Computed values

The complex formed by gallium-site beryllium and gallium-site tin in β-gallium(III) oxide (space group No. 12) (charge 0, on the Ga site with 4 O at 1.84 to 1.87 Å and the Ga site with 6 O at 1.94 to 2.08 Å, atom: O with 1 Be at 1.91 Å, 1 Sn at 2.04 Å and 2 Ga at 2.09 to 2.10 Å, 1.9 Å from the defect) was studied in r2SCAN, where its ground-state q$_{Bader}$(O) equals -1.36 e and its O Bader charge variation ΔQ with respect to the perfect lattice equals -0.05 e.
Within r2SCAN on r2SCAN+rVV10 geometries, a surface O atom (bonded to 2 Ti, and to O of the adsorbate; 2.0 Å below the adsorbate-free surface's top heavy atom) beside adsorbed atomic O on hydroxylated anatase TiO2(001), with 4.7 terminal OH per nm² (coverage 0.78 per nm²) (remark: the real surface's full reconstruction is left out; a bond of the surface opens) is found to have a Bader atomic charge q(O) in the electronic ground state of -0.58 e.